Computed values

crystal	symmetry	system	functional	result
SnAg5	C2	-3% biaxial strain parallel to (100)	PBEsol	density of states within about 0.2 eV of the Fermi level 0.262 states/eV per atom; mean in-plane stress, positive in tension -4.303 GPa
CuNiIrBa	R3m	+1.6% biaxial strain parallel to (0001)	HSE06	density of states within about 0.2 eV of the Fermi level 0.282 states/eV per atom; mean Fermi velocity 5.248 10⁵ m/s; energy relative to the unstrained cell 9.362 meV/atom; mean in-plane stress, positive in tension 4.359 GPa
YTi2Ru3	P4/mmm	-	PBEsol+SOC	density of states within about 0.2 eV of the Fermi level 0.369 states/eV per atom
Al2CuCo3	P4mm	+3% biaxial strain parallel to (001)	HSE06	density of states within about 0.2 eV of the Fermi level 0.280 states/eV per atom; spin polarisation near the Fermi level -19.64 %; largest spin moment on one atom 1.861 μB; energy relative to the unstrained cell 6.315 meV/atom; mean in-plane stress, positive in tension 3.815 GPa
vanadium digermanide	I4/mmm	[001]–[110] shear strain: +5.4%	r²SCAN	density of states within about 0.2 eV of the Fermi level 0.416 states/eV per atom; mean Fermi velocity 5.040 10⁵ m/s; energy relative to the unstrained cell 20.39 meV/atom; shear stress 8.273 GPa
AlCu2	P4/nmm	-	PBEsol+SOC	density of states within about 0.2 eV of the Fermi level 0.374 states/eV per atom
V2Co	I4/mcm	-	PBEsol	density of states within about 0.2 eV of the Fermi level 1.108 states/eV per atom; shear modulus (Hill average) 71.32 GPa; Young's modulus (Hill average) 193.5 GPa; elastic constant C11 325.3 GPa; elastic constant C12 191.6 GPa; elastic constant C13 147.6 GPa
In2CaGe2	P-3m1	-	PBEsol	density of states within about 0.2 eV of the Fermi level 0.149 states/eV per atom; shear modulus (Hill average) 27.56 GPa; Young's modulus (Hill average) 69.81 GPa; elastic constant C11 97.80 GPa; elastic constant C12 38.10 GPa; elastic constant C13 28.69 GPa
CuSr2Ge	Amm2	-	rev-vdW-DF2	density of states within about 0.2 eV of the Fermi level 0.613 states/eV per atom; mean Fermi velocity 3.421 10⁵ m/s
Al6TiSc	P4/mmm	-	PBEsol+SOC	density of states within about 0.2 eV of the Fermi level 0.370 states/eV per atom
Co3AgC	Pm-3m	-	PBEsol	density of states within about 0.2 eV of the Fermi level 1.451 states/eV per atom; spin polarisation near the Fermi level -68.18 %; shear modulus (Hill average) 97.83 GPa; Young's modulus (Hill average) 257.7 GPa; elastic constant C11 405.1 GPa; elastic constant C12 149.8 GPa
TaTiVSi6	Fmm2	-	vdW-DF	density of states within about 0.2 eV of the Fermi level 0.476 states/eV per atom